DFT results

## clean Ru(0001) vs. SiOCH modelled as methylated a-SiO2 with 2.8 Si-CH3/nm² and 1.4 OH/nm², initial uptake of (1-ethyl-1,4-cyclohexadiene)(ethylbenzene)ruthenium after the inhibitor bis(dimethylamino)dimethylsilane (100 Pa; a layer with a one-molecule gap in each cell wherever it stays, which leaves SiOCH with none), precursor pressure at the surface 10 Pa
transition-state theory on rev-vdW-DF2//r2SCAN+rVV10 (no better than guessing on published processes) results
remark: this method missed its lab check on sticking probabilities; first steps on ideal surfaces, not a film's selectivity; one patch of a glass that a learned potential made; the limits are for a further step that takes 1 s or no time; the slab may have a lower form; this approach missed its lab check on selectivity; uptake on Ru(0001) is rough; uptake on SiOCH may be too low
lower limit of log10 of the uptake rate on Ru(0001) over that on SiOCH (150 °C): 10.4
lower limit of log10 of the uptake rate on Ru(0001) over that on SiOCH (250 °C): 6.1
lower limit of log10 of the uptake rate on Ru(0001) over that on SiOCH (350 °C): 3.2
upper limit of log10 of the uptake rate on Ru(0001) over that on SiOCH (150 °C): 15.8
upper limit of log10 of the uptake rate on Ru(0001) over that on SiOCH (250 °C): 16.1
upper limit of log10 of the uptake rate on Ru(0001) over that on SiOCH (350 °C): 15.4

## hydroxyl-terminated monoclinic-phase ZrO2(-111) carrying 4.5 bridging OH groups per nm², etch step *Zr + *OH + HI(g) → *Zr-I + H2O(g) (HI turning OH into H2O), periodic surface cell, 1.33 nm² in area
HSE06-D3(BJ)//r2SCAN+rVV10 results
remark: not checked against measurements
adsorption energy before reaction (negative if bound): -0.61 eV
reaction energy (from the separated reactants to the separated products): -1.08 eV
reaction energy (from the separated reactants to the adsorbed products, before desorption): -1.91 eV
desorption energy of the gaseous product: 0.83 eV

## Ti(cyclo[CCHCHCHCH])Cl3 adsorbed on Al-terminated Al3Ti(110)
r2SCAN+rVV10//rev-vdW-DF2 results
remark: the same calculation in rev-vdW-DF2 missed its lab check
formation energy (against Ti(s), CH4(g), HCl(g) and H2(g)): 0.33 eV

## the gas-phase reaction SiH3Cl → SiHCl + H2
r2SCAN-D4//PBE0-D3(BJ) results
remark: the same calculation in ωB97M-V missed its lab check
activation enthalpy at 298 K (one step): 244.5 kJ/mol

## amorphous ternary oxide containing indium and gallium in a mole ratio of 3 to 1, O atom (bonded to 2 In and 1 Ga; 3.67 Å from the defect) at interstitial H (charge +1; as a hydroxyl; nearest metals Ga at 2.5 Å, In at 2.7 Å, Ga at 2.9 Å, Ga at 3.2 Å and In at 3.2 Å)
HSE06 on r2SCAN geometries results
remark: such values missed their lab check; a learned potential made the glass
quadrupole coupling C_Q of ¹⁷O: 2.92 MHz

## SiO2 on Si0.75Ge0.25(001) coherently strained to Si, Si dangling bond (backed by two Si and one Ge, a centre of the Pb family) near the interface, 0.9 Å into the Si0.75Ge0.25 from interface 1, total charge 0, reaction: Si-H + HF → Si-F + H2
HISS results
remark: one path at one site in one model; not checked against measurements
forward barrier: 1.76 eV

## SiCl2 adsorbed on the Si-terminated NbSi2(10-12) surface
detailed balance with unit sticking on RPBE//rev-vdW-DF2 results
remark: the same calculation in rev-vdW-DF2 missed its lab check on binding energies
log10 of the desorption rate constant in s⁻¹ (200 °C): 2.5
log10 of the desorption rate constant in s⁻¹ (300 °C): 4.9
log10 of the desorption rate constant in s⁻¹ (400 °C): 6.5

## In2O3 (Ia-3) with F on 2.08% of the O sites (9.5×10²⁰ cm⁻³), periodic array of neutral dopants, at the undoped r2SCAN lattice, no spin-orbit coupling
LAK on r2SCAN geometries results
remark: not checked against measurements
shift of the valence band edge on doping (aligned at the host's cores): -0.027 eV
spectral weight kept by the valence band edge: 97 %
share of the valence band edge on F: 0.0 %
shift of the conduction band edge on doping (aligned at the host's cores): -0.072 eV
spectral weight kept by the conduction band edge: 99 %
share of the conduction band edge on F: 0.4 %